Computed values

compound, system, functional, calculated band gap [eV]
full-Heusler Sr2AuBi, start: r²SCAN, GW (G0W0 from r2SCAN), 0.84